DFT results

| Formula | Method | Remark | Electron barrier height [eV] | Hole barrier height [eV] |
|---|---|---|---|---|
| IrO2(100) contact to MgTa2O6(100) | r²SCAN+rVV10 with HSE06 band edges | this method failed a lab check: a barrier's change between two metals on one substrate | 1.86 | 2.58 |
| Cd in contact with ZnS(001) | r²SCAN with HSE06 band edges | this method failed a lab check: a barrier's change between two contacts on one III–V crystal; this method failed a lab check: a barrier's change between two nitrides or other such compounds on Si or Ge | 1.67 | 1.69 |